First-principles data

[MACE-MPA-0 (machine-learned potential)] SnZrO₃ (P4mm, tetragonal) (remark: without LO-TO splitting): highest optical phonon frequency at Γ = 575 1/cm
[GGA-PBEsol] cubic trilithium bismuthide, (001) biaxial strain, ε_∥ = +2.4%, ε_⊥ = 0: electron band mass = 0.35 m0
[GGA-PBEsol] ZrTaNbN₃ (Amm2, orthorhombic), uniaxial strain ε = +1.5% along [100]: a-axis lattice constant = 5.601 angstrom, b-axis length = 3.003 angstrom, unit-cell parameter c = 15.61 angstrom, volumetric mass density = 10.30 g/cm^3, mean nearest-neighbour (NN) spacing = 2.196 angstrom, minimum first-shell distance around Zr = 2.250 angstrom
[GGA-PBEsol] MoO3, sheet, +1.5% biaxial strain in its plane: ionization potential (IP) = 8.58 eV